Calculated properties

With DD-PBE0 on HSE06 geometries, we obtain for the complex formed by F substituting for O and N substituting for O (F$_\text{O}$–N$_\text{O}$) in HfZrO$_{4}$ in Pc, No. 7 (polar orthorhombic phase, Hf and Zr in alternate (001) planes, charge -1, spin 1/2, on the O site with 1 Hf and 2 Zr at a mean 2.11 Å and the O site with 2 Hf and 2 Zr at a mean 2.19 Å, about C1 symmetry, nucleus: Zr with 7 O at 2.08 to 2.21 Å, 3.31 Å from the atom with the most spin) a net spin on the atom (in its Voronoi cell) of 0.108 electrons.

With PBEsol on HSE06 geometries, we obtain for the complex formed by Pt at a substitutional site and Sb at a substitutional site (Pt$_\text{Si}$–Sb$_\text{Si}$) in diamond cubic Si (charge 0, spin 1/2, about Cs symmetry, nucleus: Si with 4 Si at 2.35 to 2.37 Å, 3.85 Å from the atom with the most spin, mean of 2 alike) a net spin on the atom (in its Voronoi cell) of 0.038 electrons.